Calculated properties

At the PBEsol level, ordered Al1.5Ga0.5S3 in No. 146 (under uniaxial strain of +2.25% in the [0001] direction) shows an atomic volume of 17.6 Å³ per atom.